First-principles data

transition-state theory on optB88-vdW//r2SCAN+rVV10 gives (2,4-dimethylpentadienyl)(ethylcyclopentadienyl)ruthenium adsorbed on bare Cu(111) (0.88 nm² cell, gas at 10 Pa) (remark: not checked against measurements; crowded by its periodic images) a log10(θ) at adsorption-desorption equilibrium for the intact molecule, 250 °C, reactions ignored of -2.6. transition-state theory on optB88-vdW//r2SCAN+rVV10 predicts that tricarbonyl(trimethylenemethane)ruthenium adsorbed on a full inhibitor layer of (dimethylamino)dimethyl(3,3,3-trifluoropropyl)silane (bound by SiMe2(C2H4CF3)(NMe2) + H* → SiC5H10F3* + C2H7N; 0.7 per nm²) on methylated a-SiO₂ representing SiOCH, with surface densities of 2.8 nm⁻² for Si-CH₃ and 1.4 nm⁻² for OH (1.45 nm² slab cell, gas phase at 10 Pa) (remark: not checked against measurements; one patch of a glass that a learned potential made; the slab may have a lower form; with estimated vibrations) has a log10(θ) at adsorption-desorption equilibrium for the intact molecule, 250 °C, reactions ignored of -7.0. transition-state theory on rev-vdW-DF2//r2SCAN+rVV10 predicts that trichloro(cyclopentadienyl)hafnium adsorbed on a full inhibitor layer of (dimethylamino)trimethylsilane (bound by SiMe3(NMe2) → SiC5H14N* + ½ H2; 2.0 per nm²), less one molecule per cell, on bare W(110) (1.48 nm² cell, gas at 10 Pa) (remark: not checked against measurements; with estimated vibrations) has a log10(θ) at adsorption-desorption equilibrium for the intact molecule, 250 °C, reactions ignored of 0.0. transition-state theory on optB88-vdW//r2SCAN+rVV10 gives HfCl4 adsorbed on a full inhibitor layer of aniline (bound by aniline + OH* → C6H6N* + H2O; 3.9 per nm²), less one molecule per cell, on amorphous Ta₂O₅ surface bearing 4.7 OH groups per nm² (1.27 nm² slab cell, gas phase at 10 Pa) (remark: not checked against measurements; one patch of a glass that a learned potential made; the slab has a lower form; with estimated vibrations) a log10(θ) at adsorption-desorption equilibrium for the intact molecule, 250 °C, reactions ignored of -2.7. transition-state theory on rev-vdW-DF2//r2SCAN+rVV10 gives HfI4 adsorbed on amorphous Al2O3 with 7.2 OH per nm² (1.11 nm² cell, gas at 10 Pa) (remark: not checked against measurements; includes a surface proton's move; one patch of a glass that a learned potential made; the slab has a lower form) a log10(θ) at adsorption-desorption equilibrium for the intact molecule, 250 °C, reactions ignored of 0.0. transition-state theory on optB88-vdW//r2SCAN+rVV10 gives RuO4 adsorbed on a full inhibitor layer of butyltrihydroxysilane (bound by Si(nBu)(OH)3 + NH2* → SiC4H11O3* + NH3; 3.4 per nm²), less one molecule per cell, on amorphous Si₃N₄ with 4.3×10¹⁴ cm⁻² NH₂ and 4.3×10¹⁴ cm⁻² NH (1.16 nm² slab cell, gas phase at 10 Pa) (remark: not checked against measurements; one patch of a glass that a learned potential made; the reference layer relaxed to a lower form; the slab has a lower form; with estimated vibrations) a log10(θ) at adsorption-desorption equilibrium for the intact molecule, 250 °C, reactions ignored of -3.1. transition-state theory on optB88-vdW//r2SCAN+rVV10 predicts that tetrakis(dimethylamido)hafnium adsorbed on a full inhibitor layer of acetic acid (bound by AcOH → C2H3O2* + ½ H2; 5.6 per nm²) on clean TiN(100) (1.78 nm² slab cell, gas phase at 10 Pa) (remark: not checked against measurements; its electronic state is in doubt; with estimated vibrations) has a log10(θ) at adsorption-desorption equilibrium for the intact molecule, 250 °C, reactions ignored of -9.2. transition-state theory on rev-vdW-DF2//r2SCAN+rVV10 gives RuO4 adsorbed on a full inhibitor layer of thiophene (bound by thiophene → C4H4S*; 2.5 per nm²) on bare Ru(0001) (1.57 nm² cell, gas at 10 Pa) (remark: not checked against measurements; with estimated vibrations) a log10(θ) at adsorption-desorption equilibrium for the intact molecule, 250 °C, reactions ignored of 0.0. transition-state theory on ωB97M-V//r2SCAN+rVV10 gives methanethiol adsorbed on amorphous HfO2 with 6.7 OH per nm² (1.19 nm² cell, gas at 10 Pa) (remark: not checked against measurements; one patch of a glass that a learned potential made) a log10(θ) at adsorption-desorption equilibrium for the intact molecule, 250 °C, reactions ignored of -4.4. transition-state theory on HSE06-D3(BJ)//r2SCAN+rVV10 gives Si2H6 adsorbed on H-terminated Si₀.₅Ge₀.₅(100)-(2×1) (one H per dimer atom) (1.22 nm² slab cell, gas phase at 10 Pa) (remark: not checked against measurements; one random arrangement of the alloy) a log10(θ) at adsorption-desorption equilibrium for the intact molecule, 250 °C, reactions ignored of -6.8. transition-state theory on ωB97M-V//r2SCAN+rVV10 gives tetrakis(dimethylamido)hafnium adsorbed on hydroxylated m-ZrO₂(1̄11), bridging OH coverage 4.5 nm⁻² (1.33 nm² slab cell, gas phase at 10 Pa) (remark: not checked against measurements; includes a rearrangement of the surface) a log10(θ) at adsorption-desorption equilibrium for the intact molecule, 250 °C, reactions ignored of 0.0. transition-state theory on r2SCAN+rVV10 gives acetic acid adsorbed on clean Pt(111) (1.07 nm² slab cell, gas phase at 10 Pa) (remark: its electronic state is in doubt) a log10(θ) at adsorption-desorption equilibrium for the intact molecule, 250 °C, reactions ignored of -4.3.